Simulation summary

amorphous InGaZnO4, O atom (bonded to 3 In; 3.21 Å from the defect) at an O vacancy (charge 0; the missing O was bonded to 2 In, 1 Ga and 1 Zn; nearest metals In at 1.9 Å, Zn at 2.0 Å, Ga at 2.0 Å, In at 2.1 Å and Zn at 3.3 Å) by r²SCAN (remark: not checked against measurements; a learned potential made the glass; with the core hole its sign may differ) => initial-state O 1s core-level binding energy shift relative to the O average in the defect-free film 0.13 eV, initial-state chemical shift of the O 1s XPS binding energy from the same atom's defect-free value -0.01 eV